First-principles data

amorphous In-Ga-Zn oxide (In:Ga:Zn = 2:3:1), O atom (bonded to 3 Ga; 2.68 Å from the defect) at interstitial H (charge +1; as a hydroxyl; nearest metals Ga at 2.6 Å, Zn at 2.6 Å, Ga at 2.6 Å, Ga at 2.9 Å and Ga at 3.3 Å)
functional: r2SCAN
remark: such values missed their lab check; a learned potential made the glass
quadrupole coupling C_Q of ¹⁷O: 5.66 MHz
field-gradient asymmetry η: 0.47

gas-phase dissociative ionization e⁻ + CuCp → Cu⁺ + Cp + 2 e⁻
functional: ωB97M-V//ωB97X-D3(BJ)
remark: not checked against measurements
thermochemical threshold energy at 0 K: 10.08 eV